Simulation summary

Crystal & Space group & Case & Functional & Remark & Result \\
\hline
aqueous H$_{2}$O$_{2}$/F⁻ oxidation of the edge Si(OH)$_{2}$-Si bond on an H-terminated Si10 cage representing Si(100) & - & 3 further explicit waters, etchant at 1 mol/L, its parts already together, multistep oxidation & ωB97M-V/SMD//B3LYP-D4 & this method missed its lab check; the change with temperature is unreliable & ΔG‡ at 80 °C (maximum rise in G from the reactants or any prior minimum) 69.1 kJ/mol; lg(k/s⁻¹) per bond from Eyring theory at 80 °C and c(preassociated etchant) = 1 mol/L 2.6 \\
copper dialuminide (CuAl$_{2}$) & I4/mcm & Re randomly substituted for Cu, 2.9 per 100 lattice sites, or 9% of the Cu sites, atoms at rest, averaged over directions & LDA + Kubo-Greenwood on PBEsol geometries & - & residual resistivity ρ$_{0}$ 33.2 uOhm cm; specific residual resistivity of the defects ρ$_{0}$/c 12 μΩ cm per % of sites \\
the gas-phase reaction MoH2Cp2 + Si(NH2)4 → MoH2(NH2)Cp + Si(NH2)3(cyclo[CHCHCHCHCH]) & - & second reactant: a molecular model of an amino group; surface modeled: silicon nitride & PBE0-D3(BJ)//ωB97X-D3(BJ) & not checked against measurements & Δ$_{r}$H(298 K) 261.5 kJ/mol \\
decomposition of SiH$_{2}$I$_{2}$* to SiHI$_{2}$* + H* over silicon-terminated tetragonal WSi$_{2}$(112) with preadsorbed fluorine (14.5 atoms/nm²) & - & 1.24 nm² cell & harmonic transition-state theory on rev-vdW-DF2 & this method missed its lab check on clean surfaces' barriers; the layer has a lower arrangement that the search missed; the surface itself rearranges; counts from the reactant's rearranged layer; may include a further rebuilding of the surface; only an estimate, as no saddle converged & log10 of the probability of reaction per impinging gas molecule at 300 °C, provided the layer does not block it -13.2 \\
hydroxylated α-Al$_{2}$O$_{3}$(0001) termination with 15.3 μ-OH/nm² & - & N atom (in a molecule with no bond to the surface; bonded to 2 C and Si; accepting an H bond from O) of intact adsorbed SiMe3(NEt2), coverage 0.73 per nm² & r²SCAN+rVV10 & - & r(N-C) 1.47 Å; r(N-Si) 1.76 Å; H···acceptor distance of the hydrogen bond accepted from O 2.12 Å; perpendicular height above the outermost heavy atom of the adsorbate-free substrate 3.0 Å \\
indium gallium zinc oxide (InGaZnO$_{4}$) & - & O primary knock-on atom (PKA), layered, Ga/Zn-ordered structure, axes b < a < c, bonded to 3 In and 1 Zn, 182-atom cell at 0 K, kicked along [-0.12 -1 0.98], 48° from pointing at a bonded neighbour, on a line that passes 0.6 Å from the Ga atom 4.5 Å ahead, one trajectory after a recoil of 15.7 eV & r²SCAN molecular dynamics & may be off, as a trajectory didn't conserve energy well & recoil atom kinetic energy after 2.45 fs 14.92 eV; recoil atom kinetic energy after 4.09 fs 13.63 eV; recoil atom kinetic energy after 5.76 fs 11.88 eV; recoil atom kinetic energy after 8.39 fs 9.08 eV; recoil atom kinetic energy after 12.41 fs 6.76 eV; recoil atom kinetic energy after 18.44 fs 5.49 eV \\
amorphous In-Zn-O with In:Zn = 2:1 & - & O atom (bonded to 2 In and 2 Zn at 1.95 to 2.44 Å), defect-free, quenched sample 8 & HSE06 on r²SCAN geometries & such values missed their lab check; a learned potential made the glass & ¹⁷O quadrupole coupling constant (C_Q) 2.08 MHz \\
HCHO adsorbed on (0001)-oriented Ru precovered with ethylbenzene at 1.3 × 10¹⁴ molecules/cm² & - & 1.59 nm² cell, PhEt: ethylbenzene & optB88-vdW//rev-vdW-DF2 & the same calculation in rev-vdW-DF2 missed its lab check on clean surfaces; the clean surface's cell may differ in width & weakening of adsorption relative to the clean surface (positive if weaker) -0.02 eV \\
the reaction IrH(PF3)4* → Ir(PF3)4* + H* on Ir(111) precovered with 5.0 O per nm² & - & 1.61 nm² cell & harmonic transition-state theory on r²SCAN+rVV10//rev-vdW-DF2 & the same calculation in rev-vdW-DF2 missed its lab check on clean surfaces' barriers; any barrier to entering the layer is left out; the saddle is mainly another motion than the bond's breaking & log10 of the probability of reaction per impinging gas molecule at 300 °C, provided the layer does not block it 0.0 \\
monoclinic zirconium(IV) oxide & P2$_{1}$/c & Ag substitutional on Zr (Ag$_{\mathrm{Zr}}$), net spin 1 μB at charge -2 and 0 μB at charge -3 & r2SCAN meta-GGA & such barriers missed their lab check, and real ones can be far lower & classical electron-capture energy barrier from the crossing of the configuration-coordinate curves, initial charge -2 0.21 eV; Marcus electron-capture barrier, q = -2 0.21 eV \\
cassiterite (tin(IV) oxide) & - & Au substitutional on Sn (Au$_{\mathrm{Sn}}$), charge 0, spin 1/2, about C2h symmetry, nucleus: Sn with 6 O at 2.05 to 2.09 Å, 3.71 Å from the atom with the most spin, mean of 4 alike & r²SCAN on HSE06 geometries & - & integrated spin magnetization in the atom's Voronoi volume 0.001 electrons \\
cubic gallium monophosphide & - & Ir substitutional on Ga (Ir$_{\mathrm{Ga}}$), in its lowest form at each charge & DD-r²SCAN & the spin is unsure; not checked against measurements & (+1/0) donor level above the valence band 0.72 eV; pressure coefficient of the energy separation from the VBM up to the (+1/0) level -14 meV/GPa; pressure coefficient of the depth of the (+1/0) charge transition level below the conduction band edge -4 meV/GPa \\
amorphous Si3N4 with 4.3 NH2 and 4.3 NH per nm² & - & etch step (*N)Si(OH)3 + H2O(g) → *NH + Si(OH)4(g) (H2O breaking the last Si-N back bond, with a neighbouring group of the surface as the proton's relay; once the site has reacted with 2 H2O), at the Si that starts bonded to O at 1.62, O at 1.64, O at 1.64 and N at 1.75 Å, whose 1.75 Å bond breaks, 1.16 nm² cell & transition-state theory on rev-vdW-DF2//r²SCAN+rVV10 & r2SCAN+rVV10 missed its lab check on barriers; its edge-sharing tetrahedra may be unusually reactive; one patch of a glass that a learned potential made; one site of one small amorphous model; the surface is metastable, as it has a lower form & log10 reaction rate (s⁻¹ per free site, from gas, 1 Torr, 25 °C) -9.0; log10 reaction rate (s⁻¹ per free site, from gas, 1 Torr, 250 °C) -3.7; log10 reaction rate (s⁻¹ per free site, from gas, 1 Torr, 600 °C) -0.8; common logarithm of the rate coefficient in s⁻¹ for crossing the barrier from the adsorbed state at 25 °C -6.9; common logarithm of the rate coefficient in s⁻¹ for crossing the barrier from the adsorbed state at 250 °C 1.8; common logarithm of the rate coefficient in s⁻¹ for crossing the barrier from the adsorbed state at 600 °C 6.5 \\
TiN(111)/orthorhombic Hf$_{0.5}$Zr$_{0.5}$O$_{2}$/TiN(111) stack with 5.6 additional O atoms per nm² & - & added Y atom (bonded to 7 O at 2.16 to 2.69 Å; 2.9 Å into the orthorhombic Hf0.5Zr0.5O2 from the electrode's outer plane that the polarization points towards) at Y on Hf's site (2.9 Å into the orthorhombic Hf0.5Zr0.5O2 from the electrode's outer plane that the polarization points towards) in a stack & r²SCAN ΔSCF & atoms' shifts narrowly missed their lab check; one small model of the interface; the oxide has a head-to-head domain wall; a final state screened by an electron from the metal, up to 1 eV under the poorly screened one; the oxide's binding energies are probably too high & Y 3d BE shift vs. YF$_{3}$(g) (solid from E$_{F}$, gas from E$_{vac}$) -8.15 eV \\
amorphous Al2O3 on amorphous SiO2 & - & Al atom (bonded to 4 O at 1.75 to 1.94 Å and 1 Al at 2.67 Å; 2.7 Å from the defect's centre; 5.3 Å into the amorphous Al2O3 from the interface) at an O vacancy (charge -2; 5.2 Å into the amorphous Al2O3 from the interface) in a stack & r²SCAN ΔSCF on HSE06 geometries & atoms' shifts narrowly missed their lab check; one small model of the interface; the frozen core made Al's shifts 12% off in test molecules & XPS binding-energy shift of Al 2p from the same atom's defect-free value -2.16 eV \\
boron nitride (BN) & P6$_{3}$mc & wurtzite structure, in shear on (10-10) along [-12-10], other stresses relaxed & DFT (PBEsol) & - & true shear stress at a shear strain of 1.4% 5.67 GPa; true shear stress at a shear strain of 3.5% 14.1 GPa; true shear stress at a shear strain of 7% 27.7 GPa; true shear stress at a shear strain of 10.5% 40.5 GPa; true shear stress at a shear strain of 14% 51.9 GPa; true shear stress at a shear strain of 17.5% 61.6 GPa \\